Simulation summary

LDA run on Hg2ZnTe3 [Immm], on the lattice of Cd2ZnTe3 finished: DOS within ~0.2 eV of EF = 0.548 states/eV per atom